DFT results

Formula & System & Theory & Remark & Result \\
\hline
Mg/Si co-substituted wurtzite AlN with cation-site fractions of 8.33% Mg and 8.33% Si & (0001) film biaxially strained by +1%, one Al40Mg4Si4N48 SQS, P reversal in 48 f.u., lowest path found, path unconstrained & HSE06 on r2SCAN+rVV10 geometries & - & calculated band gap E_g (at the transition state) 4.45 eV \\
GaN with dual cation substitution by Zn (8.33%) and Ti (8.33%) in the layered-hexagonal (h-BN-type) phase, layers held planar & in-plane cell vectors of the wurtzite phase's (0001) plane scaled by -2% biaxial strain, one special quasi-random Ga40Zn4Ti4N48 cell & r2SCAN & the same calculation in HSE06 missed its lab check & calculated band gap E_g (counting any defect levels) 2.14 eV \\
polar orthorhombic (Pca21) HfO2 with Ca on 3.12% of the cation sites and Ta on 6.25% of the cation sites & stress-free, one quasi-random Hf29Ta2CaO64 cell, uniform polarization reversal with the polar and spacer layers swapping roles & HSE06 on r2SCAN+rVV10 geometries & another path to the same state is lower & calculated band gap E_g (at the transition state) 5.80 eV \\
Al0.67Sc0.33N (wurtzite), Y content 16.7% of cation sites & Al24Sc16Y8N48 SQS (one configuration), (0001) film strained biaxially by +1%, homogeneous +P to -P or reverse switching through the layered hexagonal structure & HSE06 on r2SCAN+rVV10 geometries & - & calculated band gap E_g (at the transition state) 2.04 eV \\
HfO2:(Ca,W) in the polar Pca2₁ phase, on 3.12% and 3.12% of cation sites respectively & zero stress, single Hf30CaWO64 SQS cell, homogeneous polarization switching with polar and spacer layers interchanged & HSE06 on r2SCAN+rVV10 geometries & another path to the same state is lower & calculated band gap E_g (at the transition state) 4.37 eV \\
perovskite (BaTiO3)_8 containing 6 Ba-site Y and 6 Ti-site Al & one quasirandom cell, free-standing (stress-free), SG Cc (No. 9) & LDA & not checked against measurements & calculated band gap E_g 2.91 eV \\
Y-doped polar orthorhombic HfO2 (Pca2₁) with Y on 12.5% of cation sites, compensating vacancies on 3.12% of O sites, and the dopants filling adjacent cation planes normal to b in turn & unstrained Hf28Y4O62 supercell & HSE06 on r2SCAN+rVV10 geometries & not checked against measurements & calculated band gap E_g (counting any defect levels) 5.39 eV \\
Sc-doped polar orthorhombic ZrO2 (Pca2₁) with Sc on 12.5% of cation sites and charge-compensating vacancies on 3.12% of O sites & ε_xx = ε_yy = -2% referred to the polar phase's (001) plane, this phase's own lowest-energy orientation, one SQS realization, Zr28Sc4O62 & HSE06 on r2SCAN+rVV10 geometries & not checked against measurements & calculated band gap E_g (counting any defect levels) 5.18 eV \\
CuInP2S6-type monolayer of AgGaP2Se6 & relaxed from a polar initial structure & PBEsol with spin-orbit coupling & not checked against measurements; it has no polar well & calculated band gap E_g 0.96 eV \\
antipolar orthorhombic (Pbca) HfO2 with Nd on 6.25% of the cation sites and compensating vacancies on 1.56% of the O sites & clamped to the polar phase's (111) plane at +2% biaxial strain, in its own lowest orientation, one quasi-random Hf30Nd2O63 cell & HSE06 on r2SCAN+rVV10 geometries & not checked against measurements; 4f levels left out & calculated band gap E_g (counting any defect levels) 5.86 eV \\
perovskite BaZrO3 with 1 In and 1 Ta both substituting for Zr per 8 formula units & most stable ordering identified (P-1), optimized at zero stress & HSE06 on r2SCAN+rVV10 geometries & not checked against measurements; its symmetry isn't settled & calculated band gap E_g 4.28 eV \\
a bilayer of SnSSe (Se-Sn-S from the bottom) on SnS2 in AbC AbC stacking & sites lettered from the bottom, anions in capitals, strained to a common lattice & rev-vdW-DF2 & not checked against measurements & calculated band gap E_g 0.67 eV \\
rock salt Zn0.67Mg0.33O with S on 2.08% of the anion sites & stress-free, one quasi-random Zn32Mg16O47S cell & r2SCAN+rVV10 & the same calculation in HSE06 missed its lab check & calculated band gap E_g (counting any defect levels) 2.17 eV \\
KTaO3 (perovskite) & stress-free, space group Pm-3m & HSE06 on r2SCAN+rVV10 geometries & not checked against measurements & calculated band gap E_g 3.58 eV \\
silicon and tin co-doped ZrO2, monoclinic P21/c polymorph, 3.12% and 3.12% of cation sites respectively & relaxed lattice parameters and positions (zero stress), one Zr30SiSnO64 SQS, no configurational averaging & HSE06 on r2SCAN+rVV10 geometries & not checked against measurements & calculated band gap E_g (counting any defect levels) 5.16 eV \\
polar orthorhombic (Pca21) Hf0.25Zr0.75O2 with Ga on 12.5% of the cation sites and compensating vacancies on 3.12% of the O sites & stress-free, one quasi-random Zr21Hf7Ga4O62 cell & HSE06 on r2SCAN+rVV10 geometries & not checked against measurements; the polar phase is strongly distorted & calculated band gap E_g (counting any defect levels) 5.43 eV \\
polar orthorhombic (Pca21) Hf0.5Zr0.5O2 with Al on 6.25% of the cation sites, Ti on 3.12% of the cation sites and compensating vacancies on 1.56% of the O sites & stress-free, one quasi-random Zr15Hf14Al2TiO63 cell, uniform polarization reversal through the tetragonal structure & HSE06 on r2SCAN+rVV10 geometries & the tetragonal structure is distorted & calculated band gap E_g (at the transition state) 4.79 eV \\
ZnO in the sodium chloride structure with Na occupying 8.33% of the cation positions and 4.17% of the O positions left vacant to balance the charge & relaxed lattice parameters and positions (zero stress), one Zn44Na4O46 SQS, no configurational averaging & PBEsol & the same calculation in HSE06 missed its lab check & calculated band gap E_g (counting any defect levels) 0.75 eV \\
tetragonal (P42/nmc) Hf0.5Zr0.5O2 with Al on 3.12% of the cation sites, Gd on 3.12% of the cation sites and compensating vacancies on 1.56% of the O sites & stress-free, one quasi-random Hf15Zr15AlGdO63 cell & HSE06 & not checked against measurements; the tetragonal cell is distorted, and is tetragonal only on average; 4f levels left out & calculated band gap E_g (counting any defect levels) 5.81 eV \\
SnSSe on ZrSe2 with the Se plane at the interface (Se-Sn-S upward), AbC AbC stacking & stacking listed bottom to top, anions in uppercase, layers strained to a common in-plane lattice constant & rev-vdW-DF2 & not checked against measurements & calculated band gap E_g 0.29 eV \\
antipolar Pbca phase of HfO2 with Sc and Mo substituted on 12.5% and 6.25% of the cation sites, respectively & relaxed lattice parameters and positions (zero stress), one Hf26Sc4Mo2O64 SQS, no configurational averaging & LDA & not checked against measurements & calculated band gap E_g (counting any defect levels) 1.70 eV \\
polar orthorhombic (Pca21) HfO2 with S on 3.12% of the anion sites & stress-free, Hf32O62S2 cell, uniform polarization reversal with the polar and spacer layers swapping roles & HSE06 on r2SCAN+rVV10 geometries & - & calculated band gap E_g (at the transition state) 4.38 eV \\
Be/Zr co-doped zinc-blende GaN (25% Be and 25% Zr, as fractions of cation sites) & relaxed lattice parameters and positions (zero stress), one Ga24Be12Zr12N48 SQS, no configurational averaging & HSE06 on r2SCAN+rVV10 geometries & this method missed its lab check & calculated band gap E_g (counting any defect levels) 3.03 eV \\
tetragonal (P42/nmc) phase of Hf0.75Zr0.25O2 doped with Ba on 3.12% of cation sites, with 1.56% of the O sites vacant for charge compensation & relaxed lattice parameters and positions (zero stress), one Hf23Zr8BaO63 SQS, no configurational averaging & HSE06 on r2SCAN+rVV10 geometries & not checked against measurements; the tetragonal cell is distorted, and is tetragonal only on average & calculated band gap E_g (counting any defect levels) 5.69 eV \\